crystal  system  theory  energy of the slab's lowest unoccupied state relative to the vacuum level after reaction and removal of any gas-phase product [eV]
SiO<sub>2</sub>(101) (α-cristobalite, 4.9 single silanols/nm²)  reaction O-H* + SiMe(OMe)3 + H2O → O-SiMe(OMe)2* + MeOH + H2O (first ligand exchange), periodic cell with a 1.63 nm² cross section  HSE06-D3(BJ)//r2SCAN+rVV10  -1.16